Simulation summary

Ge2Sc2STe4 (Cm) by LDA -> E_f -0.80 eV atom⁻¹
MgHfO3 (P4mm) by LDA -> E_f -3.24 eV atom⁻¹
PdNi3Si8 (Cmmm) by SCAN (remark: doubtful: it includes the strain energy of another functional's geometry) -> E_f -0.29 eV atom⁻¹
LuSc4N5 (I4/m) by PET-OMat-S (machine-learned potential) -> E_f -1.95 eV atom⁻¹
Tl3B2Ta2NbO12 (Amm2) by SevenNet-l3i5 (machine-learned potential) -> E_f -2.26 eV atom⁻¹
Ga2NP (Amm2) by r2SCAN+D3(BJ) -> E_f 0.04 eV atom⁻¹
InGa3B2As6 (P3m1) by PBEsol -> E_f 0.04 eV atom⁻¹
LiSbSe2 (Cm) by PBEsol -> E_f -0.63 eV atom⁻¹
BaCu2Se2 (I4/mmm) by PET-OMat-S (machine-learned potential) -> E_f -0.85 eV atom⁻¹
WMo3S6Se2 (Pm) by vdW-DF-cx (remark: doubtful: it includes the strain energy of another functional's geometry) -> E_f -1.00 eV atom⁻¹
CsKV2F8 (P4/nmm) by PBE+U -> E_f -3.23 eV atom⁻¹
PbGeSiO6 (P2) by PBE -> E_f -1.59 eV atom⁻¹
CeLaTa2S2 (P4mm) by PBE -> E_f -0.75 eV atom⁻¹
CuPbBi2 (P4/mmm) by LDA -> E_f 0.20 eV atom⁻¹
SnSi2GeO8 (P-4m2) by SevenNet-0 (machine-learned potential) -> E_f -2.10 eV atom⁻¹
Pr2Pd2NiGe5 (Ibam) by PBE -> E_f -0.71 eV atom⁻¹